Calculated properties

Crystal & Case & Method & Remark & Result \\
\hline
amorphous SiO$_2$ surface with an OH density of 4.1 nm⁻² & etch step (*O)SiF3 + HF(g) + H2O(g) → *OH + H2O(g) + SiF4(g) (HF breaking the last Si-O back bond, with H2O as the proton's relay; once the site has reacted with 1 HF), at a site where one Si atom starts bonded to F at 1.56, F at 1.57, F at 1.57, O at 1.59 Å, 1.45 nm² cell & ωB97M-V//r2SCAN+rVV10 with a CCSD(T) cluster correction & r2SCAN+rVV10 missed its lab check on barriers; a barrierless path may exist; one patch of a glass that a learned potential made; one site of one small amorphous model; the surface is metastable, as it has a lower form & reverse barrier (from the adsorbed products) 0.32 eV \\
(2×1) Si(100) with Cl on every dimer atom, one each & etch step Cl(g) → Cl (on its neighbour Si), with the surface's C-Si (the named bond) parted (the first reaction of Cl• near the C-Si dimer bond of (*Si)2(*SiCl)CCl; C in place of the reacting Si atom), 1.18 nm² cell & rev-vdW-DF2//r2SCAN+rVV10 & r2SCAN+rVV10 missed its lab check on barriers; another bond may react more easily; its electronic state is in doubt; semilocal DFT tends to lower or remove radicals' barriers; the etchant has already bound at the start; the saddle covers only part of the step; the saddle may be that of another motion & reverse barrier 1.81 eV \\